Calculated properties

ωB97X-D3(BJ) gives gaseous Ru(CO)4(PMe3)⁺ (doublet, cation of: tetracarbonyl(trimethylphosphine)ruthenium) a highest Hirshfeld spin population among the CO ligands of 0.10 and a trimethylphosphine ligand spin population (Hirshfeld analysis) of 0.06.